* Ge2Ta2WZr in I4mm, No. 107, in the unit cell of HfZrTa2Ge2: r2SCAN-L electronic density of states near the Fermi level (within about 0.2 eV) 0.598 states/eV per atom
* AgBiGa2Se2 in I-4m2, No. 119: r2SCAN meta-GGA electronic density of states near the Fermi level (within about 0.2 eV) 0.069 states/eV per atom
* A15 Nb3Si in Pm-3n, No. 223, -0.5% [110] uniaxial strain: DFT (PBEsol) electronic density of states near the Fermi level (within about 0.2 eV) 1.307 states/eV per atom, energy relative to the unstrained structure 0.247 meV atom⁻¹, uniaxial stress (+ tensile, − compressive) -1.054 GPa
* AgCu2Ru3 in P3m1, No. 156, in the unit cell of Ru3Ir2Ag: HSE06 hybrid DFT electronic density of states near the Fermi level (within about 0.2 eV) 0.458 states/eV per atom, spin polarization near E_F -5.11 %, maximum atom-resolved spin moment 1.312 μB
* Ga2IrSc in Cmcm, No. 63: r2SCAN+D3(BJ)-ATM electronic density of states near the Fermi level (within about 0.2 eV) 0.543 states/eV per atom
* LaAuZnGa2 in I-4m2: AM05 electronic density of states near the Fermi level (within about 0.2 eV) 0.356 states/eV per atom
* Ag2BaSi2 in I4/mmm, No. 139: DFT-LDA electronic density of states near the Fermi level (within about 0.2 eV) 0.356 states/eV per atom
* LaEuPo2 in P4/mmm, +0.75% shear strain between [001] and [100]: HSEsol electronic density of states near the Fermi level (within about 0.2 eV) 0.324 states/eV per atom, spin polarization near E_F 3.16 %, maximum atom-resolved spin moment 6.988 μB, energy relative to the unstrained structure 0.086 meV atom⁻¹, shear stress 0.102 GPa
* SeZn in Fm-3m, No. 225, +1% isotropic strain within the (001) plane: DFT-LDA electronic density of states near the Fermi level (within about 0.2 eV) 0.356 states/eV per atom, average electron speed at the Fermi level 5.089 10⁵ m/s, energy relative to the unstrained structure 1.810 meV atom⁻¹, average in-plane stress (σ_xx + σ_yy)/2 (tensile > 0) 1.588 GPa
* SnHf3CGe3 in P3m1, on the lattice of SnPb3CGe3: DFT-LDA electronic density of states near the Fermi level (within about 0.2 eV) 0.243 states/eV per atom
* Mg2PtZn in P63/mmc, No. 194: HISS electronic density of states near the Fermi level (within about 0.2 eV) 0.412 states/eV per atom
* CoLaP in I41md, No. 109: HSE06 hybrid DFT (remark: doubtful: a missing or small moment may come from starting with too little spin, or none) electronic density of states near the Fermi level (within about 0.2 eV) 0.500 states/eV per atom